When Sr₃In₉Al₂ [Immm] is calculated with r2SCAN meta-GGA, the interband ε2 at 0.5 eV is 82, the interband ε2 at 0.75 eV is 49, the interband ε2 at 1 eV is 40, the interband ε2 at 1.25 eV is 35, the interband ε2 at 1.5 eV is 29 and the interband ε2 at 2 eV is 29.

When Sc4C2O [R-3m] is calculated with r2SCAN meta-GGA, the interband ε2 at 0.5 eV is 12, the interband ε2 at 0.75 eV is 19, the interband ε2 at 1 eV is 14, the interband ε2 at 1.25 eV is 6.6, the interband ε2 at 1.5 eV is 5.7 and the interband ε2 at 2 eV is 5.6.

We ran r2SCAN meta-GGA on Sc₅Ge₂Bi₂ [Cmce] and found that its interband ε2 at 0.5 eV is 24, its interband ε2 at 0.75 eV is 22, its interband ε2 at 1 eV is 22, its interband ε2 at 1.25 eV is 21, its interband ε2 at 1.5 eV is 20 and its interband ε2 at 2 eV is 16.

We ran r2SCAN meta-GGA on Ca3Pt7Ga2 [R-3m] and found that its interband ε2 at 0.5 eV is 66, its interband ε2 at 0.75 eV is 55, its interband ε2 at 1 eV is 53, its interband ε2 at 1.25 eV is 44, its interband ε2 at 1.5 eV is 27 and its interband ε2 at 2 eV is 20.

We ran r2SCAN meta-GGA on Ba₄Hg₃Tl [I4/mmm] and found that its interband ε2 at 0.5 eV is 55, its interband ε2 at 0.75 eV is 34, its interband ε2 at 1 eV is 28, its interband ε2 at 1.25 eV is 21, its interband ε2 at 1.5 eV is 16 and its interband ε2 at 2 eV is 11.

We ran r2SCAN+rVV10 on Y₄GeTe₃ [Cmmm] and found that its interband ε2 at 0.5 eV is 12, its interband ε2 at 0.75 eV is 5.7, its interband ε2 at 1 eV is 7.7, its interband ε2 at 1.25 eV is 4.6, its interband ε2 at 1.5 eV is 4.4 and its interband ε2 at 2 eV is 7.2.

When Fe₄Zn [I4/m] is calculated with r2SCAN meta-GGA, the interband ε2 at 0.5 eV is 33, the interband ε2 at 0.75 eV is 24, the interband ε2 at 1 eV is 23, the interband ε2 at 1.25 eV is 20, the interband ε2 at 1.5 eV is 18 and the interband ε2 at 2 eV is 15.

When strontium hexaboride (SrB₆) [Pm-3m] is calculated with r2SCAN meta-GGA, the interband ε2 at 3 eV is 6.2 and the interband ε2 at 5 eV is 7.4.